HSE06 predicts that In2Al2PSb2As (C2) has a frequency of the lowest Γ-point optical mode (negative values denote imaginary frequencies) of 63.93 cm-1.
LDA predicts that ordered GaP0.8As0.2 (No. 160) has a volume of 20 Å^3/atom.
SevenNet-0 (machine-learned potential) gives YScAg4 (No. 12) a volume of 21 Å^3/atom.
HSE06 predicts that Cu3In (I4/mmm) (on the lattice of Cu3Al) has a near-Fermi-level density of states (DOS, window half-width ≈ 0.2 eV) of 0.215 states/eV per atom and an average Fermi velocity of 15.11 10⁵ m/s.
BLYP+D3(BJ) predicts that Zn3S2Se (No. 119) ((100) biaxial strain, ε = -0.5%) has a volume of 21 Å^3/atom.
r2SCAN+D4 gives ordered Al0.25Ga0.75Se (No. 5) a calculated direct gap E_g,dir of 1.490 eV.
HISS gives stannite copper zinc tin selenide (ε_[110] = -0.8%, uniaxial) a calculated direct gap E_g,dir of 1.212 eV, a strain energy E_s of 0.424 meV per atom and a uniaxial stress (tension positive) of -0.717 GPa. In the lab, unstrained Cu2ZnSnSe4 (tetragonal, I-4) shows a band gap of 1.0 eV.
r2SCAN predicts that ordered Sr0.5Ca0.5Se0.5Te0.5 (No. 160) has a volume of 32 Å^3/atom.